[GAM] La5Ag4Al (P4/mmm) (remark: doubtful: it includes the strain energy of another functional's geometry): formation energy = -0.11 eV per atom
[MS0] Cd₃HgS₄ (Pm) (remark: doubtful: it includes the strain energy of another functional's geometry): formation energy = -0.53 eV per atom
[rVV10] Nb2WSe4S2 (Cm): formation energy = -0.75 eV per atom
[GGA-PBEsol] PbHg₃Se₄ (Pmn2₁): formation energy = -0.20 eV per atom
[rev-vdW-DF2] InGa₃TeSe₂S (Pm): formation energy = -0.48 eV per atom
[rMS-RPBEl] PdPtSe₄ (P2₁/c): formation energy = -0.10 eV per atom
[N12] V₃Ga₂C (P4₁32) (remark: doubtful: it includes the strain energy of another functional's geometry): formation energy = -0.49 eV per atom
[MS-B86bl] Sr₄SnP (P4/mmm) (remark: doubtful: it includes the strain energy of another functional's geometry): formation energy = -0.70 eV per atom
[GGA-PBEsol] Ag₄Al₃GaTe₈ (Cm): formation energy = -0.21 eV per atom
[PET-MAD-S 1.6 (machine-learned potential)] CsAuClF₂ (C2/m): formation energy = -1.72 eV per atom
[rMS-RPBEl] Hf₂PdH₂ (I4/mmm) (remark: doubtful: it includes the strain energy of another functional's geometry): formation energy = -0.51 eV per atom
[DFT-LDA] Sn₃SiGe (Imma): formation energy = 0.11 eV per atom